Relaxed structures from a DFT study of S on As's site at the As core of the 30° Shockley partial in AlAs (F-43m)

They can include metastable forms and reference structures, such as a clean host or a free molecule. Learned potentials proposed many of the starting structures, and made any amorphous part.

The defect in the dipole's cell (Al288As287S, charge +1), relaxed in r2SCAN:
576
Lattice="21.4726 -19.6914 0.9582 20.3661 19.6914 -0.876 0 0 16.0645" pbc="T T T"
As 12.514 9.424 -0.378
Al 14.854 10.234 -0.255
Al 28.768 10.236 -0.313
As 17.215 6.142 -0.205
As 24.185 6.131 -0.177
Al 26.498 6.945 -0.232
Al 19.543 6.952 -0.173
As 19.513 9.409 -0.187
As 26.464 9.404 -0.235
Al 21.835 10.222 -0.183
As 14.877 12.695 -0.229
Al 17.21 13.511 -0.154
Al 24.147 13.497 -0.178
Al 17.28 3.688 -0.136
Al 24.257 3.673 -0.12
As 21.834 12.683 -0.147
As 17.274 15.97 -0.065
As 24.169 15.961 -0.102
Al 15.239 0.417 0.041
Al 22.069 0.398 0.027
Al 19.605 16.804 -0.043
As 12.99 -0.457 0.128
Al 26.909 -2.862 0.222
Al 13.018 -2.924 0.285
As 29.342 -6.954 0.383
As 31.692 -3.598 0.37
Al 10.741 -6.301 0.472
Al 31.671 -6.081 0.473
As 10.775 -3.882 0.482
As 8.4 -7.01 0.593
Al 6.099 -2.903 0.711
Al 34.047 -2.818 0.826
As 6.14 -0.41 0.844
Al 3.89 0.435 0.953
As 41.28 -0.423 1.063
Al 38.977 0.411 1.128
As 34.212 -0.375 1.224
As 4.229 2.878 1.219
Al 6.562 3.683 1.249
As 6.662 6.125 1.394
Al 34.545 3.75 1.476
As 34.584 6.2 1.512
Al 9.003 6.942 1.543
As 32.238 3.021 1.634
Al 11.348 10.267 1.608
As 11.409 2.813 1.667
As 13.702 6.14 1.707
Al 29.954 7.007 1.657
As 29.937 9.455 1.676
As 9.594 -0.588 1.767
Al 13.757 3.686 1.792
Al 27.724 3.681 1.827
As 20.707 6.133 1.842
As 27.662 6.143 1.769
Al 23.026 6.947 1.832
Al 16.042 6.956 1.79
As 16.02 9.414 1.766
As 22.992 9.405 1.821
Al 18.351 10.229 1.82
Al 25.307 10.217 1.781
As 25.298 12.677 1.813
As 30.08 -0.43 1.919
As 18.455 2.861 1.89
As 25.419 2.857 1.892
Al 20.777 3.676 1.902
As 18.364 12.688 1.856
Al 20.687 13.507 1.872
Al 23.054 16.798 1.934
As 23.255 -0.423 2.037
Al 25.562 0.401 2.003
As 20.737 15.968 1.958
As 16.305 -0.416 2.101
Al 11.799 0.401 2.064
Al 18.611 0.408 2.053
As 18.76 -16.817 2.208
Al 21.071 -15.984 2.168
As 21.14 -13.525 2.247
Al 21.139 -6.148 2.25
As 21.08 -3.692 2.18
Al 16.442 -2.874 2.211
Al 23.398 -2.877 2.182
Al 16.525 -12.69 2.308
Al 23.457 -12.701 2.251
As 16.53 -10.234 2.333
As 23.489 -10.244 2.282
Al 18.842 -9.421 2.286
Al 25.815 -9.431 2.323
As 18.822 -6.964 2.269
As 25.812 -6.973 2.296
As 14.142 -3.707 2.31
As 28.098 -3.69 2.271
Al 30.421 -2.83 2.306
Al 32.213 0.669 2.301
Al 14.182 -6.168 2.353
Al 28.14 -6.147 2.366
Al 9.559 -3.008 2.409
As 30.494 -10.278 2.469
Al 11.893 -9.452 2.466
As 11.879 -7 2.499
As 32.839 -6.947 2.514
Al 7.239 -6.211 2.613
Al 35.184 -6.158 2.728
As 7.254 -3.752 2.665
Al 7.493 0.408 2.723
As 35.24 -3.698 2.815
Al 37.593 -2.886 2.909
As 2.837 -0.426 2.973
Al 0.543 0.419 3.032
As 37.819 -0.431 3.114
Al 35.516 0.374 3.214
S 7.786 2.821 3.245
As 35.666 2.856 3.445
Al 33.43 6.996 3.541
Al 10.229 3.611 3.624
As 10.159 6.071 3.593
As 12.506 9.409 3.641
Al 31.143 3.824 3.675
As 31.101 6.258 3.662
Al 12.516 6.935 3.696
Al 28.778 10.244 3.699
As 14.941 2.854 3.829
As 28.888 2.859 3.824
As 17.212 6.134 3.812
As 24.191 6.135 3.837
Al 19.541 6.95 3.844
Al 26.503 6.956 3.781
As 19.516 9.409 3.829
As 26.47 9.416 3.779
Al 14.847 10.231 3.763
Al 21.839 10.228 3.834
As 14.866 12.696 3.79
Al 24.166 13.512 3.838
As 21.947 2.857 3.918
Al 17.28 3.677 3.881
Al 24.257 3.676 3.893
As 21.849 12.692 3.868
Al 17.201 13.509 3.866
As 24.226 15.985 3.911
As 26.688 -0.423 4.045
Al 22.096 0.402 4.034
Al 28.993 0.381 3.963
As 17.257 15.969 3.96
Al 19.586 16.802 3.978
As 19.795 -0.42 4.053
Al 15.092 0.406 4.078
As 22.22 -16.811 4.172
Al 17.6 -15.994 4.231
Al 24.536 -15.967 4.179
As 17.609 -3.697 4.215
As 24.576 -3.699 4.213
Al 19.916 -2.875 4.18
Al 26.898 -2.869 4.246
As 12.752 -0.431 4.196
As 17.666 -13.529 4.301
As 24.619 -13.515 4.265
Al 19.978 -12.704 4.263
Al 26.945 -12.699 4.329
As 19.999 -10.243 4.292
As 26.996 -10.242 4.345
Al 22.317 -9.424 4.287
As 15.354 -6.975 4.345
As 22.305 -6.967 4.267
Al 17.663 -6.154 4.28
Al 24.63 -6.155 4.29
Al 12.961 -2.89 4.304
As 13.068 -10.252 4.443
Al 15.374 -9.43 4.354
As 29.346 -6.947 4.398
As 31.707 -3.589 4.381
Al 29.33 -9.42 4.451
Al 10.689 -6.151 4.491
Al 31.676 -6.076 4.487
As 10.645 -3.654 4.506
As 8.393 -6.99 4.609
Al 6.182 -2.889 4.71
Al 34.085 -2.849 4.829
As 6.453 -0.396 4.811
Al 4.09 0.411 4.935
Al 32.283 0.668 4.892
As 41.213 -0.424 5.094
Al 38.915 0.414 5.165
As 4.284 2.87 5.189
As 34.423 -0.442 5.259
Al 6.607 3.69 5.278
As 6.673 6.137 5.359
Al 34.568 3.755 5.478
As 34.592 6.204 5.531
Al 9.008 6.948 5.577
Al 11.349 10.272 5.626
As 11.382 2.779 5.71
As 32.28 2.999 5.655
As 13.693 6.12 5.731
Al 29.948 7.016 5.687
As 29.934 9.462 5.697
Al 13.746 3.658 5.804
Al 27.714 3.685 5.816
As 27.657 6.147 5.782
Al 16.035 6.947 5.805
Al 23.028 6.945 5.845
As 16.018 9.407 5.78
As 22.991 9.403 5.837
Al 18.35 10.225 5.834
Al 25.306 10.213 5.798
As 25.293 12.671 5.835
As 18.462 2.861 5.904
As 25.411 2.858 5.906
Al 20.782 3.676 5.917
As 20.709 6.132 5.857
As 18.367 12.685 5.867
Al 20.69 13.508 5.883
Al 23.065 16.808 5.934
As 30.277 -0.363 5.961
Al 18.627 0.407 6.037
Al 25.529 0.401 6.034
As 20.748 15.971 5.962
As 16.328 -0.423 6.056
As 23.231 -0.426 6.066
As 18.746 -16.815 6.226
Al 21.06 -15.981 6.188
As 21.077 -3.693 6.204
Al 16.442 -2.88 6.211
Al 23.394 -2.879 6.203
As 21.136 -13.522 6.264
Al 16.53 -12.686 6.325
Al 23.452 -12.692 6.274
As 23.49 -10.236 6.298
Al 18.843 -9.419 6.306
Al 25.818 -9.422 6.344
As 18.821 -6.963 6.292
As 25.821 -6.962 6.312
Al 21.137 -6.15 6.271
As 14.142 -3.716 6.289
As 28.124 -3.668 6.283
Al 30.452 -2.793 6.318
Al 11.659 0.372 6.277
As 16.531 -10.231 6.356
Al 11.892 -9.457 6.45
As 11.882 -7.007 6.445
Al 14.185 -6.174 6.353
Al 28.151 -6.131 6.382
As 30.498 -10.275 6.481
As 32.837 -6.944 6.53
Al 7.232 -6.214 6.638
Al 9.539 -3.019 6.64
As 7.229 -3.76 6.717
Al 35.181 -6.155 6.754
As 35.227 -3.695 6.857
Al 37.578 -2.878 6.937
As 2.878 -0.413 6.914
Al 0.574 0.42 6.996
Al 7.38 0.436 6.97
As 37.769 -0.419 7.173
As 9.545 -0.612 7.264
Al 35.467 0.435 7.303
As 7.793 2.858 7.274
As 35.666 2.894 7.474
Al 10.175 3.624 7.645
As 10.178 6.096 7.613
Al 33.424 7.004 7.556
Al 31.121 3.76 7.667
As 31.11 6.213 7.669
Al 12.515 6.953 7.714
As 12.515 9.424 7.656
Al 28.766 10.236 7.718
As 14.96 2.858 7.841
As 28.854 2.884 7.83
As 17.217 6.142 7.827
Al 26.498 6.944 7.8
As 19.514 9.409 7.845
As 26.463 9.403 7.797
Al 14.855 10.234 7.779
Al 21.835 10.222 7.849
As 14.878 12.696 7.804
Al 29.028 0.434 7.914
As 21.944 2.854 7.938
Al 17.286 3.688 7.891
Al 24.257 3.673 7.912
As 24.185 6.131 7.855
Al 19.544 6.952 7.858
As 21.834 12.682 7.885
Al 17.212 13.511 7.878
Al 24.147 13.497 7.855
As 24.17 15.959 7.93
As 26.727 -0.413 8.032
As 17.277 15.971 7.967
Al 19.608 16.806 7.988
As 19.759 -0.417 8.079
Al 15.243 0.416 8.071
Al 22.07 0.398 8.06
As 22.243 -16.81 8.17
Al 24.571 -15.977 8.181
As 17.59 -3.69 8.234
As 24.585 -3.693 8.227
Al 19.902 -2.872 8.198
As 12.997 -0.462 8.163
Al 17.607 -15.986 8.255
As 17.67 -13.524 8.32
As 24.631 -13.522 8.268
Al 19.981 -12.701 8.283
Al 26.963 -12.723 8.34
As 20.004 -10.242 8.309
Al 22.321 -9.422 8.306
As 22.311 -6.965 8.284
Al 24.635 -6.15 8.306
Al 17.651 -6.149 8.298
Al 13.017 -2.929 8.317
Al 26.909 -2.862 8.255
As 27 -10.258 8.354
Al 15.362 -9.425 8.372
As 15.337 -6.966 8.365
As 29.342 -6.951 8.414
As 31.693 -3.597 8.401
As 13.047 -10.23 8.46
Al 29.33 -9.424 8.468
Al 10.743 -6.313 8.5
Al 31.672 -6.08 8.506
As 10.779 -3.899 8.509
As 8.398 -7.009 8.623
Al 6.101 -2.902 8.743
Al 34.047 -2.818 8.858
As 6.151 -0.425 8.883
Al 3.911 0.446 8.987
As 41.285 -0.421 9.092
Al 38.981 0.411 9.158
As 4.242 2.888 9.235
As 34.213 -0.374 9.257
Al 6.593 3.694 9.295
As 6.659 6.149 9.402
Al 34.546 3.75 9.509
As 34.584 6.201 9.546
Al 9.002 6.946 9.589
Al 11.35 10.273 9.642
As 11.441 2.821 9.697
As 32.238 3.022 9.667
As 13.709 6.143 9.741
Al 29.953 7.008 9.689
As 29.935 9.457 9.708
As 9.601 -0.617 9.794
Al 13.767 3.686 9.816
As 27.661 6.143 9.802
Al 16.044 6.959 9.822
As 16.024 9.417 9.799
Al 25.306 10.216 9.813
As 25.297 12.674 9.845
As 18.454 2.862 9.922
As 25.419 2.857 9.925
Al 20.776 3.676 9.934
Al 27.723 3.681 9.86
As 20.706 6.132 9.874
Al 23.025 6.946 9.864
As 22.992 9.404 9.853
Al 18.353 10.23 9.852
As 18.365 12.69 9.888
Al 20.687 13.509 9.904
As 30.081 -0.429 9.951
Al 25.562 0.401 10.035
As 20.74 15.97 9.99
Al 23.057 16.802 9.966
As 16.305 -0.414 10.135
As 23.255 -0.424 10.07
Al 11.789 0.404 10.088
Al 18.61 0.409 10.086
As 18.768 -16.817 10.237
Al 21.081 -15.985 10.197
As 21.08 -3.692 10.214
Al 16.439 -2.872 10.244
Al 23.398 -2.878 10.216
As 21.145 -13.526 10.277
Al 16.525 -12.689 10.341
Al 23.464 -12.705 10.287
As 23.492 -10.247 10.314
Al 18.843 -9.421 10.32
As 18.822 -6.963 10.303
As 25.814 -6.976 10.327
Al 21.139 -6.149 10.284
As 14.139 -3.706 10.345
As 28.099 -3.69 10.303
Al 30.422 -2.83 10.338
Al 32.213 0.669 10.334
As 16.53 -10.233 10.367
Al 25.819 -9.435 10.356
Al 14.18 -6.168 10.386
Al 28.14 -6.146 10.398
Al 9.565 -3.02 10.434
As 30.498 -10.272 10.5
Al 11.892 -9.452 10.5
As 11.878 -7.002 10.533
As 32.842 -6.942 10.545
Al 7.238 -6.209 10.645
As 7.253 -3.755 10.7
Al 35.186 -6.155 10.76
As 35.242 -3.695 10.847
Al 7.506 0.413 10.768
Al 37.595 -2.884 10.941
As 2.843 -0.423 11.002
As 37.822 -0.429 11.144
Al 0.55 0.42 11.062
Al 35.518 0.375 11.245
As 7.821 2.826 11.293
As 35.67 2.857 11.476
Al 10.189 3.601 11.634
As 10.184 6.081 11.621
Al 33.43 6.997 11.574
Al 31.143 3.824 11.708
As 31.101 6.259 11.695
Al 12.515 6.949 11.725
As 12.515 9.422 11.672
Al 28.777 10.245 11.732
As 17.212 6.135 11.844
Al 26.502 6.956 11.814
As 26.469 9.415 11.812
Al 14.851 10.239 11.795
As 14.869 12.702 11.822
As 14.941 2.859 11.863
As 28.887 2.859 11.857
Al 17.277 3.678 11.913
Al 24.255 3.676 11.926
As 24.19 6.135 11.87
Al 19.541 6.949 11.876
As 19.515 9.409 11.861
Al 21.837 10.225 11.866
As 21.845 12.688 11.9
Al 17.203 13.513 11.898
Al 24.162 13.506 11.869
As 24.217 15.974 11.944
Al 28.993 0.381 11.996
As 21.944 2.857 11.952
As 17.258 15.972 11.992
Al 19.587 16.803 12.009
As 19.794 -0.419 12.087
As 26.688 -0.423 12.078
Al 15.087 0.411 12.11
Al 22.094 0.402 12.067
As 22.227 -16.811 12.202
Al 24.552 -15.978 12.209
As 17.607 -3.695 12.248
As 24.577 -3.702 12.245
Al 19.915 -2.874 12.213
As 12.747 -0.426 12.225
Al 17.605 -15.994 12.261
As 17.67 -13.529 12.333
As 24.629 -13.522 12.297
Al 19.982 -12.706 12.295
As 20.002 -10.245 12.324
Al 22.321 -9.427 12.319
As 22.307 -6.969 12.3
Al 17.661 -6.152 12.313
Al 24.633 -6.159 12.323
Al 12.958 -2.883 12.337
Al 26.898 -2.87 12.279
Al 26.959 -12.707 12.361
As 26.999 -10.245 12.379
Al 15.373 -9.428 12.387
As 15.353 -6.973 12.378
As 29.347 -6.945 12.43
As 31.708 -3.587 12.413
As 13.067 -10.25 12.477
Al 29.332 -9.418 12.483
Al 10.687 -6.149 12.526
Al 31.677 -6.074 12.519
As 10.644 -3.653 12.54
As 8.392 -6.99 12.642
Al 6.171 -2.903 12.752
As 6.434 -0.433 12.844
Al 34.086 -2.848 12.861
Al 32.283 0.668 12.924
Al 4.092 0.412 12.971
As 41.214 -0.423 13.123
Al 38.917 0.414 13.196
As 4.269 2.868 13.244
As 34.425 -0.441 13.29
Al 6.608 3.68 13.303
As 6.668 6.139 13.41
Al 34.569 3.755 13.508
As 34.593 6.204 13.563
Al 9.006 6.946 13.589
As 11.394 2.793 13.734
As 32.281 3 13.686
Al 29.948 7.017 13.719
As 29.934 9.462 13.729
Al 11.349 10.275 13.654
Al 13.741 3.662 13.84
Al 27.714 3.685 13.848
As 13.696 6.125 13.759
As 27.657 6.147 13.815
Al 16.034 6.949 13.837
As 16.019 9.41 13.812
Al 25.305 10.212 13.831
As 18.457 2.862 13.94
As 25.411 2.858 13.938
As 20.708 6.132 13.89
Al 23.027 6.944 13.878
As 22.991 9.402 13.87
Al 18.351 10.225 13.866
As 18.366 12.686 13.9
As 25.292 12.67 13.867
Al 20.689 13.507 13.915
As 30.278 -0.364 13.994
Al 20.778 3.676 13.951
As 20.744 15.969 13.995
Al 23.06 16.804 13.965
As 16.323 -0.42 14.088
As 23.231 -0.427 14.097
Al 18.623 0.409 14.07
Al 25.529 0.401 14.066
Al 21.066 -15.984 14.219
As 21.077 -3.694 14.235
Al 16.44 -2.876 14.244
Al 23.394 -2.88 14.234
As 18.75 -16.815 14.258
As 21.14 -13.525 14.296
Al 23.459 -12.698 14.303
As 23.493 -10.241 14.332
Al 18.844 -9.42 14.337
As 18.821 -6.963 14.323
As 25.823 -6.968 14.347
Al 21.137 -6.15 14.302
As 14.14 -3.711 14.322
As 28.124 -3.669 14.316
Al 11.658 0.395 14.303
Al 16.531 -12.687 14.356
As 16.532 -10.231 14.387
Al 25.823 -9.43 14.378
Al 14.184 -6.171 14.386
Al 28.151 -6.132 14.414
Al 30.452 -2.794 14.35
As 30.499 -10.273 14.513
Al 11.891 -9.452 14.484
As 11.879 -7.001 14.482
As 32.838 -6.942 14.562
Al 7.232 -6.218 14.674
Al 9.535 -3.008 14.672
Al 35.181 -6.154 14.786
As 7.23 -3.765 14.756
As 35.227 -3.694 14.889
As 2.868 -0.418 14.944
Al 37.578 -2.877 14.969
Al 0.567 0.419 15.031
Al 7.366 0.434 14.981
As 37.769 -0.419 15.204
As 9.539 -0.595 15.292
Al 35.467 0.435 15.335
As 7.787 2.853 15.356
As 35.665 2.894 15.505
As 10.177 6.097 15.636
Al 33.425 7.004 15.587
Al 10.169 3.626 15.657
Al 31.122 3.76 15.698
As 31.11 6.212 15.7
Al 12.514 6.954 15.738
Al 29.029 0.434 15.946
As 14.951 2.86 15.882
As 28.854 2.884 15.862
As 21.944 2.854 15.97
As 19.758 -0.417 16.11
As 26.727 -0.413 16.064
As 22.234 -16.813 16.213
Al 24.559 -15.982 16.209
Al 19.902 -2.872 16.229
Al 17.607 -15.987 16.286
As 24.629 -13.527 16.307
Al 19.981 -12.702 16.312
As 20.004 -10.243 16.34
Al 22.321 -9.423 16.335
As 22.312 -6.966 16.315
Al 24.636 -6.151 16.337
Al 17.651 -6.149 16.329
As 17.59 -3.69 16.265
As 24.585 -3.693 16.258
As 17.67 -13.524 16.352
Al 26.964 -12.733 16.372
As 27.001 -10.265 16.399
Al 15.363 -9.425 16.403
As 15.338 -6.966 16.396
As 13.048 -10.23 16.492
Al 29.33 -9.427 16.497
